First-principles data

BaCoO2Cl [Cmcm] / r2SCAN+U / mean Bader charge on barium atoms 1.64 e / mean Bader charge on cobalt atoms 1.45 e / mean Bader charge on oxygen atoms -1.13 e / mean Bader charge on chlorine atoms -0.83 e
K$_4$CdCl$_6$ [R-3c, #167] / r2SCAN+rVV10 / mean Bader charge on potassium atoms 0.86 e / mean Bader charge on cadmium atoms 1.19 e / mean Bader charge on chlorine atoms -0.77 e
Tl2PbMnCl6 [P-1] / r2SCAN+U+rVV10 / mean Bader charge on thallium atoms 0.78 e / mean Bader charge on lead atoms 1.33 e / mean Bader charge on manganese atoms 1.47 e / mean Bader charge on chlorine atoms -0.73 e
Na$_4$SnO$_3$ [Cc, #9] / DFT (r2SCAN) / mean Bader charge on sodium atoms 0.85 e / mean Bader charge on tin atoms 1.02 e / mean Bader charge on oxygen atoms -1.47 e
monoclinic CsRbCdBr4 [P2_1/m] / r2SCAN+rVV10 / mean Bader charge on cesium atoms 0.86 e / mean Bader charge on rubidium atoms 0.85 e / mean Bader charge on cadmium atoms 0.97 e / mean Bader charge on bromine atoms -0.67 e
VSbO$_2$Cl [P2$_1$/m, #11] / r2SCAN+U / mean Bader charge on vanadium atoms 1.49 e / mean Bader charge on antimony atoms 1.92 e / mean Bader charge on oxygen atoms -1.34 e / mean Bader charge on chlorine atoms -0.74 e
MnAuZn$_2$ [Fm-3m, #225] / DFT (r2SCAN) / mean Bader charge on manganese atoms 0.69 e / mean Bader charge on gold atoms -1.10 e / mean Bader charge on zinc atoms 0.21 e
PrRhGe3 [I4mm] / DFT (r2SCAN) / mean Bader charge on praseodymium atoms 1.60 e / mean Bader charge on rhodium atoms -0.94 e / mean Bader charge on germanium atoms -0.22 e